Computed values

| Compound | Symmetry | Functional | Largest on-site spin moment [μ_B] |
|---|---|---|---|
| C4H12Cl2CoN20 | P4nc | r2SCAN | 0.905 |
| La4Ni3PdO10 | P-1 | r2SCAN | 1.602 |